compound  functional  remark  BDE(0 K) [eV]
gas-phase dissociation V(NMe2) → V + NMe2  PBE0-D3(BJ)//ωB97X-D3(BJ)  not checked against measurements; a ground state's spin is unsure  3.30